Calculated properties

rhombohedral GaV2N [R-3m, no. 166] was studied in r2SCAN, where its occupation n_2p per N atom equals 4.1 and its normalized first moment of the occupied N 2p projected density of states about EF equals -6.35 eV.

tetragonal RuFeBaP2 [I-4m2, no. 119] was studied in r2SCAN, where its occupation n_3p per P atom equals 3.9 and its normalized first moment of the occupied P 3p projected density of states about EF equals -4.17 eV.